First-principles data

Compound, Space group, Theory, Result, experiment
NaSrMnH₆, F4̄3m, r2SCAN shifted to the HSE06 gap, refractive index at long wavelengths 1.81; electronic permittivity 3.28; refractive index at 589 nm 1.85; Abbe number 25; onset of direct absorption at 1 per μm 3.26 eV; calculated onset above band gap 0.55 eV, -
SrYb(CN₂)Cl₂, Cm, r2SCAN shifted to the HSE06 gap + spin-orbit coupling, refractive index at long wavelengths 1.88; electronic permittivity 3.53; refractive index at 589 nm 1.97; birefringence at long wavelengths 0.228; birefringence at 589 nm 0.251; onset of direct absorption at 1 per μm 2.73 eV, -
C₁₁H₁₃BrO₂Se, Cc, r2SCAN+rVV10 shifted to the HSE06 gap, refractive index at long wavelengths 1.80; electronic permittivity 3.23; refractive index at 589 nm 1.84; birefringence at long wavelengths 0.295; birefringence at 589 nm 0.331; Abbe number 22, -
CsMg₂In₂Cl₇, R32, r2SCAN+rVV10 shifted to the HSE06 gap, refractive index at long wavelengths 1.70; electronic permittivity 2.89; refractive index at 589 nm 1.75; birefringence at long wavelengths 0.002; birefringence at 589 nm 0.006; Abbe number 19, -
Na₂CuNiF₆, P2₁/c, r2SCAN+U shifted to the HSE06 gap, refractive index at long wavelengths 1.47; electronic permittivity 2.16; refractive index at 589 nm 1.48; birefringence at long wavelengths 0.046; birefringence at 589 nm 0.052; Abbe number 55, -
LaCu₃Co₄O₁₂, Im3̄, r2SCAN+U shifted to the HSE06 gap, refractive index at long wavelengths 2.76; electronic permittivity 7.60; refractive index at 589 nm 3.12; onset of direct absorption at 1 per μm 2.21 eV; calculated onset above band gap 0.07 eV; onset of direct absorption at 10 per μm 2.74 eV, -
Lu₃Y₅O₁₂, P1, r2SCAN shifted to the HSE06 gap, refractive index at long wavelengths 1.90; electronic permittivity 3.61; refractive index at 589 nm 1.93; birefringence at long wavelengths 0.001; birefringence at 589 nm 0.002; Abbe number 46, -
C₁₆H₁₄N₂O₄Pb, C2/c, r2SCAN+rVV10 shifted to the HSE06 gap, refractive index at long wavelengths 1.84; electronic permittivity 3.37; refractive index at 589 nm 1.90; birefringence at long wavelengths 0.352; birefringence at 589 nm 0.425; Abbe number 17, -
SeO₂ (selenium(IV) oxide), P2₁2₁2₁, r2SCAN+rVV10 shifted to the HSE06 gap, refractive index at long wavelengths 2.03; electronic permittivity 4.12; refractive index at 589 nm 2.09; birefringence at long wavelengths 0.261; birefringence at 589 nm 0.286; Abbe number 25, "SeO2 (P42/mbc): refractive index 1.76 (at 589 nm), size of the birefringence 0.03 (at 589 nm)"
BaAg₂PbCl₆, R3, r2SCAN+rVV10 shifted to the HSE06 gap, refractive index at long wavelengths 1.90; electronic permittivity 3.63; refractive index at 589 nm 1.95; birefringence at long wavelengths 0.051; birefringence at 589 nm 0.058; Abbe number 28, -
Ni(NO₃)₂ (nickel(II) nitrate), Pmn2₁, r2SCAN+U shifted to the HSE06 gap, refractive index at long wavelengths 1.65; electronic permittivity 2.74; refractive index at 589 nm 1.68; birefringence at long wavelengths 0.088; birefringence at 589 nm 0.091; Abbe number 32, -
Hg2Mo2TeO9, P21/c, r2SCAN shifted to the HSE06 gap, refractive index at long wavelengths 2.33; electronic permittivity 5.45; refractive index at 589 nm 2.47; birefringence at long wavelengths 0.142; birefringence at 589 nm 0.190; Abbe number 12, -
Na₃MoN₃, Cc, r2SCAN shifted to the HSE06 gap, refractive index at long wavelengths 2.25; electronic permittivity 5.06; refractive index at 589 nm 2.42; birefringence at long wavelengths 0.024; birefringence at 589 nm 0.072; onset of direct absorption at 1 per μm 2.73 eV, -
Ca₂HfH₈, Imm2, r2SCAN shifted to the HSE06 gap, refractive index at long wavelengths 2.24; electronic permittivity 5.04; refractive index at 589 nm 2.36; birefringence at long wavelengths 0.078; birefringence at 589 nm 0.101; Abbe number 14, -
C16H17N3O4, P-1, r2SCAN+rVV10 shifted to the HSE06 gap, refractive index at long wavelengths 1.92; electronic permittivity 3.69; refractive index at 589 nm 2.16; birefringence at long wavelengths 0.768; birefringence at 589 nm 1.249; onset of direct absorption at 1 per μm 2.60 eV, -
LiBaHf2F11, I4/m, r2SCAN shifted to the HSE06 gap, refractive index at long wavelengths 1.55; electronic permittivity 2.42; refractive index at 589 nm 1.56; birefringence at long wavelengths 0.013; birefringence at 589 nm 0.014; Abbe number 98, -
Cs₄SrU₃O₁₂, Im3̄m, r2SCAN shifted to the HSE06 gap, refractive index at long wavelengths 2.02; electronic permittivity 4.10; refractive index at 589 nm 2.09; Abbe number 21; onset of direct absorption at 1 per μm 3.77 eV; calculated onset above band gap 0.11 eV, -
SnV₂Br₆, C2/m, r2SCAN+U+rVV10 shifted to the HSE06 gap, refractive index at long wavelengths 2.10; electronic permittivity 4.42; refractive index at 589 nm 2.19; birefringence at long wavelengths 0.115; birefringence at 589 nm 0.129; Abbe number 16, -
ZnGeF₆ (zinc hexafluorogermanate), P3̄1c, r2SCAN shifted to the HSE06 gap, refractive index at long wavelengths 1.47; electronic permittivity 2.16; refractive index at 589 nm 1.48; birefringence at long wavelengths 0.004; birefringence at 589 nm 0.005; Abbe number 97, -
KAg₂OsCl₈, P1̄, r2SCAN+rVV10 shifted to the HSE06 gap, refractive index at long wavelengths 3.00; electronic permittivity 8.98; refractive index at 589 nm 1.78; birefringence at long wavelengths 0.795; birefringence at 589 nm 0.741; onset of direct absorption at 1 per μm 0.64 eV, -
RbPbAs, P3m1, r2SCAN+rVV10 shifted to the HSE06 gap, refractive index at long wavelengths 3.30; electronic permittivity 10.9; refractive index at 589 nm 3.45; birefringence at long wavelengths 0.435; birefringence at 589 nm 1.053; onset of direct absorption at 1 per μm 0.86 eV, -
TlClO4, Pnma, r2SCAN shifted to the HSE06 gap, refractive index at long wavelengths 1.73; electronic permittivity 3.01; refractive index at 589 nm 1.76; birefringence at long wavelengths 0.007; birefringence at 589 nm 0.008; Abbe number 46, "refractive index 1.6446 (orthorhombic, at 589 nm, middle principal value)"
2-MnP4, P-1, r2SCAN shifted to the HSE06 gap, refractive index at long wavelengths 3.69; electronic permittivity 13.6; refractive index at 589 nm 4.35; birefringence at long wavelengths 0.087; birefringence at 589 nm 0.466; onset of direct absorption at 1 per μm 1.93 eV, -
Na4Ge2Se5, P-1, r2SCAN+rVV10 shifted to the HSE06 gap, refractive index at long wavelengths 2.35; electronic permittivity 5.51; refractive index at 589 nm 2.54; birefringence at long wavelengths 0.193; birefringence at 589 nm 0.221; Abbe number 7.3, -
Cs₂Rb₂P₂O₇, C2/m, r2SCAN shifted to the HSE06 gap, refractive index at long wavelengths 1.60; electronic permittivity 2.55; refractive index at 589 nm 1.61; birefringence at long wavelengths 0.007; birefringence at 589 nm 0.008; Abbe number 70, -
MgTe, Fm-3m, r2SCAN+rVV10 shifted to the HSE06 gap, refractive index at long wavelengths 2.76; electronic permittivity 7.61; refractive index at 589 nm 3.00; onset of direct absorption at 1 per μm 3.10 eV; calculated onset above band gap 2.02 eV; onset of direct absorption at 10 per μm 3.29 eV, -
C₁₄H₁₆N₂O₅S, P1̄, r2SCAN+rVV10 shifted to the HSE06 gap, refractive index at long wavelengths 1.76; electronic permittivity 3.10; refractive index at 589 nm 1.81; birefringence at long wavelengths 0.429; birefringence at 589 nm 0.492; Abbe number 20, -
C₁₂H₁₈N₄NiO₃, P1̄, r2SCAN+rVV10 shifted to the HSE06 gap, refractive index at long wavelengths 1.79; electronic permittivity 3.21; refractive index at 589 nm 1.85; birefringence at long wavelengths 0.396; birefringence at 589 nm 0.495; Abbe number 14, -
Cs₂AgNbS₄, Fddd, r2SCAN+rVV10 shifted to the HSE06 gap, refractive index at long wavelengths 2.13; electronic permittivity 4.55; refractive index at 589 nm 2.26; birefringence at long wavelengths 0.114; birefringence at 589 nm 0.135; Abbe number 11, -
Ru2Re(NH3)10Cl10, C2/m, r2SCAN+rVV10 shifted to the HSE06 gap, refractive index at long wavelengths 1.78; electronic permittivity 3.16; refractive index at 589 nm 1.82; birefringence at long wavelengths 0.067; birefringence at 589 nm 0.076; onset of direct absorption at 1 per μm 2.45 eV, -
SrBrCl, P2₁/m, r2SCAN+rVV10 shifted to the HSE06 gap, refractive index at long wavelengths 1.72; electronic permittivity 2.97; refractive index at 589 nm 1.75; birefringence at long wavelengths 0.007; birefringence at 589 nm 0.008; Abbe number 41, -
BaLa₂GeN₄, Cmcm, r2SCAN shifted to the HSE06 gap, refractive index at long wavelengths 2.57; electronic permittivity 6.60; refractive index at 589 nm 2.83; birefringence at long wavelengths 0.084; birefringence at 589 nm 0.130; onset of direct absorption at 1 per μm 2.04 eV, -